DFT results

OH-terminated amorphous Al2O3 (7.2 OH nm⁻²), reaction [C2H5S]* + MoCl5 → Cl* + [C2H5S]MoCl4 at a full inhibitor layer of ethanethiol (bound by EtSH + OH* → C2H5S* + H2O; 4.5 per nm²), cell footprint 1.11 nm² / rev-vdW-DF2//r2SCAN+rVV10 (remark: not checked against measurements; one patch of a glass that a learned potential made; the slab has a lower form) / reaction energy (from the separated reactants to the adsorbed products): -1.07 eV / reaction energy (from the separated reactants to the separated products): -0.73 eV
loss of one H atom from adsorbed CH3NHCH to the Cu(111) surface, leaving CH3NHC* and H* / RPBE//rev-vdW-DF2 (remark: not checked against measurements) / reaction energy (each species adsorbed separately): 0.20 eV
otherwise H-covered Si(001)-2×1, reaction SnCl4(g) → SnCl3* + Cl* (dissociative adsorption) at neighbouring atoms of two dimers in one row (bare Ge and bare Ge), 2.36 nm² cell / rev-vdW-DF2//r2SCAN+rVV10 (remark: not checked against measurements) / reaction energy (from the separated reactants to the product): -2.74 eV
reaction C6H6* → cyclo[CCHCHCHCHCH]* + H* on Si-terminated tetragonal MoSi2(112) precovered with 16.9 Si per nm², 1.24 nm² of surface per periodic cell / rev-vdW-DF2 (remark: not checked against measurements; the surface itself rearranges; the layer rearranges into a lower form than its reference; the layer has a lower arrangement that the search missed) / reaction energy (each species adsorbed separately): -0.74 eV
methylated amorphous SiO2 with 2.8 Si-CH3/nm² and 1.4 OH/nm² (model of SiOCH), reaction O-H* + Zr(NMe2)4 → O-Zr(NMe2)3* + HNMe2 (Zr(NMe2)4 = tetrakis(dimethylamido)zirconium), cell footprint 1.45 nm² / rev-vdW-DF2//r2SCAN+rVV10 (remark: not checked against measurements; one patch of a glass that a learned potential made; the slab may have a lower form) / reaction energy (from the separated reactants to the adsorbed products): -2.16 eV / reaction energy (from the separated reactants to the separated products): -1.53 eV / desorption energy of the gaseous product: 0.63 eV
the reaction CHNH* → HCN* + H* on Si-terminated CoSi2(111) / optB88-vdW//rev-vdW-DF2 (remark: not checked against measurements) / reaction energy (each species adsorbed separately): 0.26 eV
scission of surface-bound CH3C(C)C(CH)CH3 into surface-bound CH3C(C)CCH3 and CH on Ru(0001) / optB88-vdW//rev-vdW-DF2 (remark: not checked against measurements) / reaction energy (each species adsorbed separately): 0.05 eV
decomposition of SiHBr2* into SiHBr* and Br* over Si/Ti-terminated TiSi2(131) in the C54 phase (lattice constants ordered a < b < c) / optB88-vdW//rev-vdW-DF2 (remark: not checked against measurements) / reaction energy (each species adsorbed separately): -0.79 eV
the reaction CHNH* → CNH* + H* on Ni-terminated δ-Ni2Si(100) (axes b < a < c) / RPBE//rev-vdW-DF2 (remark: not checked against measurements) / reaction energy (each species adsorbed separately): 0.35 eV
reaction RhCl(CO)2* + B* → Rh(CO)2* + BCl* on the Rh(111) surface / optB88-vdW//rev-vdW-DF2 (remark: this method puts whole depositions too far uphill) / reaction energy (each species adsorbed separately): -0.46 eV
loss of one Cl atom from adsorbed Al(CH3)ClF to the Al/Rh-terminated RhAl(110) surface, leaving Al(CH3)F* and Cl* / r2SCAN+rVV10//rev-vdW-DF2 (remark: this method puts whole depositions too far uphill) / reaction energy (each species adsorbed separately): -0.08 eV
the reaction Mo((CH3)3CN)2* → Mo((CH3)3CN)* + (CH3)3CN* on Mo(321) / r2SCAN+rVV10//rev-vdW-DF2 (remark: this method puts whole depositions too far uphill) / reaction energy (each species adsorbed separately): -0.03 eV
amorphous MoO3 with 4.1 OH per nm² (a model of molybdenum's native oxide), reaction O-H* + Ru(EtCp)(NC4H4) → O-Ru(NC4H4)* + EtCpH (Ru(EtCp)(NC4H4) = (ethylcyclopentadienyl)(pyrrolyl)ruthenium), 1.46 nm² cell / optB88-vdW//r2SCAN+rVV10 (remark: not checked against measurements; one patch of a glass that a learned potential made) / reaction energy (from the separated reactants to the adsorbed products): -0.48 eV / reaction energy (from the separated reactants to the separated products): 0.58 eV / desorption energy of the gaseous product: 1.06 eV
reaction Al(dmap)* → Al* + dmap* on Ni(111), dmap: 1-dimethylamino-2-propoxide / RPBE//rev-vdW-DF2 (remark: this method puts whole depositions too far uphill) / reaction energy (each species adsorbed separately): 2.11 eV
amorphous HfO2 with 6.7 OH per nm², reaction O-H* + RuCp2 → O-Ru(C5H5)* + CpH (RuCp2 = bis(cyclopentadienyl)ruthenium), 1.19 nm² cell / HSE06-D3(BJ)//r2SCAN+rVV10 (remark: not checked against measurements; one patch of a glass that a learned potential made) / reaction energy (from the separated reactants to the adsorbed products): 0.44 eV / reaction energy (from the separated reactants to the separated products): 1.58 eV / reaction energy (from the separated reactants to the separated products, with the surface annealed): 1.21 eV / desorption energy of the gaseous product: 1.13 eV
CH3C(CH)NC* → CH3CCH* + CN* on Co/Si-terminated CoSi(100) / RPBE//rev-vdW-DF2 (remark: not checked against measurements) / reaction energy (each species adsorbed separately): 0.35 eV
reaction Ni(EtCp)2* + H* → Ni(EtCp)* + EtCpH* on Ni/Si-terminated NiSi(111), EtCpH: 1-ethylcyclopentadiene / rev-vdW-DF2 (remark: this method puts whole depositions too far uphill) / reaction energy (each species adsorbed separately): -2.36 eV
HBr* + O* -> OH* + Br* step on the W(110) slab / RPBE//rev-vdW-DF2 (remark: not checked against measurements) / reaction energy (each species adsorbed separately): -1.05 eV
hydroxylated m-ZrO2(-111) with 4.5 bridging OH/nm², reaction Mo(MeCp)(CO)2(NO) → Mo(MeCp)(CO)(NO)* + CO (Mo(MeCp)(CO)2(NO) = dicarbonyl(methylcyclopentadienyl)(nitrosyl)molybdenum), cell footprint 1.33 nm² / ωB97M-V//r2SCAN+rVV10 (remark: not checked against measurements) / reaction energy (from the separated reactants to the adsorbed products): -0.86 eV / reaction energy (from the separated reactants to the separated products): -0.66 eV / desorption energy of the gaseous product: 0.20 eV
Si44N62H26 model of a-SiN:H with 20% hydrogen content, reaction Si-H + HF → Si-F + H2 of one molecule with one Si-H bond, one representative 1.49 Å bond, attacked Si coordinated by 1 H and 3 N, leaving H by 1 Si / PBE0-D3(BJ) on r2SCAN+rVV10 geometries (remark: the same calculation in r2SCAN+rVV10 missed its lab check on reaction energies; the glass is a bond-switching model) / reaction energy (from the free gas and the empty glass, with the by-product removed to the gas, negative if favourable): -1.35 eV
carbon-depositing step CCHC* → CHC* + C* on the (0001) face of cobalt / RPBE//rev-vdW-DF2 (remark: not checked against measurements) / reaction energy (each species adsorbed separately): 0.26 eV
a-Si3N4 with 4.3 NH2/nm² and 4.3 NH/nm², reaction N-H* + Hf(OtBu)4 → N-Hf(OtBu)3* + tBuOH (Hf(OtBu)4 = tetrakis(tert-butoxo)hafnium) at a full inhibitor layer of butanal (bound by butanal → C4H8O*; 0.9 per nm²), cell footprint 1.16 nm² / rev-vdW-DF2//r2SCAN+rVV10 (remark: not checked against measurements; its edge-sharing tetrahedra may be unusually reactive; one patch of a glass that a learned potential made; the slab has a lower form) / reaction energy (from the separated reactants to the adsorbed products): -0.94 eV
amorphous InGaZnO4 with 6.9 OH per nm², reaction O-H* + O-Hf(NEtMe)3* → (O)2Hf(NEtMe)2* + HNEtMe (later ligand exchange; following O-H* + Hf(NEtMe)4 → O-Hf(NEtMe)3* + HNEtMe; the grafted Hf is bonded to two O of the surface), 1.16 nm² cell / rev-vdW-DF2//r2SCAN+rVV10 (remark: not checked against measurements; one patch of a glass that a learned potential made) / reaction energy (to the separated products, at the best site found): 0.90 eV
Si2N2O (amorphous), reaction Si-O + HCl → Si-Cl + H-O of one molecule with one Si-O bond, average of 3 typical bonds / r2SCAN on r2SCAN+rVV10 geometries (remark: the same calculation in r2SCAN+rVV10 missed its lab check on reaction energies; a learned potential made the glass; many such bonds gave no path; at some sites the attacked bond doesn't fully break) / reaction energy (from the free gas and the empty glass, negative if favourable): 1.79 eV